DFT results

Task: estimate the r2SCAN+rVV10 result for the ScS (100) [Fm$\bar{3}$m]/CuAl$_{2}$ (101) [I4/mcm] interface, lattice match 2.
Answer: work of separation 1.19 J/m², shortest distance across 2.52 Å and contact potential -1.99 eV

Task: estimate the r2SCAN+rVV10 with HSE06 band edges result for CaSe (100) [Fm$\bar{3}$m] grown on GeTe (11$\bar{2}$0) [R3m].
Answer: valence offset (film less substrate) -0.829 eV and conduction offset (film less substrate) 1.31 eV

Task: estimate the DFT (r2SCAN) result for the Re/BAs (110) contact.
Answer: interface energy 2.03 J/m²

Task: estimate the r2SCAN+rVV10 result for Mo(110) on Mo2N(101) (anti-anatase structure).
Answer: work of separation 4.67 J/m², work of adhesion (at most twice the metal's surface energy) 4.67 J/m², contact angle 67.3 degrees and spacing 1.44 Å

Q: What does HSE06 + SOC give for the interface of Cd$_{0.25}$Mg$_{0.75}$S$_{0.8125}$Se$_{0.1875}$ with GaAs, strained to Ge (110)?
A: The hole barrier from the first layer into the second is -1.99 eV, the calculated first layer's gap is 3.46 eV and the calculated second layer's gap is 1.31 eV.

Task: estimate the r2SCAN+rVV10 result for Fm-3m BaF2(110) on Pnma GeS(100), fit 2.
Answer: work of separation 0.401 J/m², shortest distance across 2.82 Å and interface dipole -0.762 eV

Task: estimate the r2SCAN+rVV10 with HSE06 band edges result for InGaAs$_{2}$ (100) [P$\bar{4}$m2] [zincblende (110)] grown on CuInSe$_{2}$ (110) [I$\bar{4}$2d].
Answer: valence offset (film less substrate) 0.348 eV and conduction offset (film less substrate) 0.165 eV

Q: What does r2SCAN+rVV10 with HSE06 band edges give for CdBr$_{2}$ (0001) [P6$_{3}$mc] [4H polytype] grown on InSiTe$_{3}$ (0001) [P$\bar{3}$1m]?
A: The valence offset (film less substrate) is -2.43 eV and the conduction offset (film less substrate) is 0.583 eV.